With DFT-PBEsol, we obtain for tetragonal Ti₂TaIr intermetallic (P4₂/mmc) a volume per atom of 15.7 Å3/atom.

With DFT-PBEsol, we obtain for rhombohedral LaPdCuZn intermetallic (R3m) (-1.2% biaxial strain parallel to (112̄0)) a volume per atom of 19.1 Å3/atom.

Calculations on hexagonal CNNbTi (P6̄m2) with PET-OMat-S (machine-learned potential) yield a bulk modulus of 249 GPa.

With rVV10, we obtain for trigonal HfSeTe (P3m1) (under an applied pressure of 4.5 GPa) a calculated band gap of 0.00 eV.